First-principles data

## clean ruthenium (0001) versus OH-terminated amorphous SiO₂ (4.1 OH/nm²), initial uptake of bis(2,4-dimethylpentadienyl)ruthenium after the inhibitor acetylacetone (enol) (100 Pa; a layer with a one-molecule gap in each cell wherever it stays), at 10 Pa precursor
transition-state theory on r2SCAN+rVV10 (no better than guessing on published processes) results
remark: this method missed its lab check on sticking probabilities; first steps on ideal surfaces, not a film's selectivity; one patch of a glass that a learned potential made; the slab has a lower form; this approach missed its lab check on selectivity; uptake on Ru(0001) may be too high; uptake on SiO2 is rough
log10 of the relative uptake rate on Ru(0001) versus SiO₂ at 150 °C: 9.3
log10 of the relative uptake rate on Ru(0001) versus SiO₂ at 250 °C: 6.5
log10 of the relative uptake rate on Ru(0001) versus SiO₂ at 350 °C: 5.1